r2SCAN+rVV10 gives Zr2AlN (space group P63/mmc) a volume of 16.3 Å³/atom.
r2SCAN predicts that Ca2Ta3N6 (space group P63/mcm) has a volume of 13.1 Å³/atom.